DFT results

formula  system  functional  remark  C_Q(¹⁷O) [MHz]
a-InGaZnO<sub>4</sub>  O atom (bonded to 3 Ga; 2.57 Å from the defect) at an O vacancy holding two H (charge 0; as two H on metals; the missing O was bonded to 1 In, 1 Ga and 1 Zn; nearest metals Ga at 1.8 Å, Zn at 2.2 Å, In at 2.3 Å, Zn at 2.8 Å and Ga at 3.6 Å)  LAK on r2SCAN geometries  such values missed their lab check; a learned potential made the glass; includes a lasting rearrangement of the glass  5.19